Calculated properties

r2SCAN+rVV10 run on a free-standing (111) film of 5 cation layers cut from non-polar orthorhombic (Pbcn) HfO2, indexed on a 4.9 × 5.7 × 5.2 Å cell, with 2 × (O replaced by NH) on each face per 48 Å² cell (remark: not checked against measurements; it may have no barrier to the lower form; sensitive to the arrangement of H; only metastable) finished: mean bond length of O bound to 3 cations (at the face with the higher vacuum level) = 2.12 Å, mean Bader charge of O bound to 3 cations (at the face with the higher vacuum level) = -1.35 e
r2SCAN+rVV10 run on antipolar Pbca Hf0.5Zr0.5O2 (001) slab in vacuum (6 cation layers), indexed on a 10.0 × 5.2 × 5.1 Å cell, Hf and Zr in alternate planes, with 5 H2O taken up on each face per 53 Å² cell (remark: not checked against measurements) finished: mean bond length of O bound to 3 cations (at the surface) = 2.10 Å, mean Bader charge of O bound to 3 cations (at the surface) = -1.32 e, mean bond length of OH bound to 1 cation (at the surface) = 2.11 Å, mean Bader charge of OH bound to 1 cation (at the surface) = -0.69 e, mean bond length of OH bound to 2 cations (at the surface) = 2.15 Å, mean Bader charge of OH bound to 2 cations (at the surface) = -0.68 e
r2SCAN+rVV10 run on a free-standing (11-20) film of 8 cation layers cut from hexagonal (P-3m1) La2O3, indexed on a 3.9 × 3.9 × 6.1 Å cell, bare (remark: not checked against measurements) finished: mean bond length of O bound to 3 cations (at the surface) = 2.36 Å, mean Bader charge of O bound to 3 cations (at the surface) = -1.37 e, mean bond length of O bound to 4 cations (at the surface) = 2.50 Å, mean Bader charge of O bound to 4 cations (at the surface) = -1.40 e
r2SCAN+rVV10 run on free-standing ZrO2 slab (parent phase: polar orthorhombic Pca21, orientation: (111), cation layers: 5), polar axis c, with 4 × (O added as a peroxide) on each face per 46 Å² cell (remark: not checked against measurements) finished: mean bond length of O bound to 3 cations (at the polarization's negative face) = 2.09 Å, mean Bader charge of O bound to 3 cations (at the polarization's negative face) = -1.31 e, mean bond length of O bound to 4 cations (at the polarization's negative face) = 2.22 Å, mean Bader charge of O bound to 4 cations (at the polarization's negative face) = -1.33 e, mean bond length of peroxide O bound to 2 cations (at the polarization's negative face) = 2.20 Å, mean Bader charge of peroxide O bound to 2 cations (at the polarization's negative face) = -0.63 e